{"formula": "the gas-phase dissociation HfMeF2⁻ → HfF2 + CH3⁻", "xc": "ωB97M-V//ωB97X-D3(BJ)", "remark": "not checked against measurements; the spin-orbit correction may lower a closed shell slightly too much", "dissociation energy at 0 K [eV]": 3.79}